InGaZnO4 in a low-density amorphous state at 4.75 g/cm³, O atom (bonded to 1 In, 1 Ga and 1 Zn; to 1 In, 2 Ga and 1 Zn without the defect; 3.31 Å from the defect) at interstitial H (charge +1; as a hydroxyl; nearest metals In at 2.6 Å, In at 2.6 Å, Zn at 3.7 Å, Zn at 3.7 Å and Zn at 3.8 Å); r²SCAN (remark: such values missed their lab check; a learned potential made the glass; the sign means little, as η is near 1); ¹⁷O C_Q: -5.58 MHz; η (EFG): 0.98
gaseous VI4⁺, singlet, cation of: vanadium tetraiodide; ωB97X-D3(BJ); ZPE: 0.108 eV; lowest harmonic frequency: 64 cm-1; highest ν_harm: 393 cm-1
LaAu (Cmcm), r2SCAN structure, axes a < c < b; HSE06; ⟨v_F⟩: 6.42 ×10⁵ m/s
Si–Ge bond cleavage in Si(GeH3)(OH)2-GeH3 (SiGe cluster model) by HF with acetic acid in aqueous solution, associative mechanism, 3 additional explicit waters, preformed etchant complex at 1 mol/L; ωB97M-V/SMD//B3LYP-D4 (remark: this method missed its lab check); electronic energy of the reactant complex relative to the isolated reactants: -48.2 kJ mol⁻¹; electronic energy of TS1 (Si–F bond formation and H transfer) relative to the separated reactants: -20.5 kJ mol⁻¹; E_el(INT1, adduct) − E_el(separated reactants): -31.2 kJ mol⁻¹; ΔE(TS2, Si–Ge cleavage) relative to separated reactants: -13.8 kJ mol⁻¹; electronic energy change from the isolated reactants to the second intermediate (bond cleaved, center bearing a new group): -28.0 kJ mol⁻¹; electronic energy of the third transition state (2 hydrogen transfers) with respect to the isolated reactants: -11.0 kJ mol⁻¹